DFT results

Q: What does r2SCAN meta-GGA give for perovskite calcium ruthenium trioxide (wavelength: 633, thickness: 10)?
A: The minimum principal-axis plasma energy ħω_p,min is 2.42 eV, the second-highest principal plasma energy divided by the highest is 0.92, the spectral width of the transparent region above the lowest plasmon frequency is 0.54 eV, the optical reflectance for 633 nm light is 18 %, the localized surface plasmon resonance quality factor −ε1/ε2 at 633 nm is 0.00 and the L* value is 55.

Task: estimate the r2SCAN meta-GGA result for cubic nickel oxide.
Answer: mass density 6.88 g/cc, formation energy with respect to competing phases -60 meV per atom and E_coh 4.91 eV/atom
Experiment gives it a density of 6.67 g/cm³ (cubic, 298 K) and a cohesive energy of 4.7237 eV per atom (cubic, 0 K).

Task: estimate the r2SCAN meta-GGA result for trigonal GdTiSbO₆ (P312).
Answer: mass density 6.10 g/cc, formation energy with respect to competing phases 15 meV per atom and E_coh 5.95 eV/atom

Task: estimate the r2SCAN+DMFT at 600 K with a fixed double counting result for Ho6Mn23 (Fm-3m).
Answer: change in resistivity ρ on lowering the assumed scattering rate from Γ to Γ/10 1 %, paramagnetic-state power factor at 600 K from dynamical mean-field theory 0.1 μW/(cm K²) and electronic contribution to the thermal conductivity of the paramagnetic phase at 600 K (DMFT) 9.0 W m-1 K-1